Computed values

formula; symmetry; system; method; remark; hole effective mass (harmonic mean over directions) [m₀]
C18H16N4O2; P-1; under 6 GPa pressure; DFT (LDA); doubtful; 2.747